r2SCAN with HSE06 band edges run on wurtzite-stannite Cu₂HgSiSe₄, Se monovacancy (V_Se), Wyck. 4b, frac. coords. 0.23 0.16 0.36 finished: (0/2+) level relative to the valence band maximum = 0.03 eV, (0/2+) level's depth below the conduction band minimum = 1.01 eV